With DFT-PBE, we obtain for PtRu2GaAl2 in #65 an average volume per atom of 14 Å3/atom.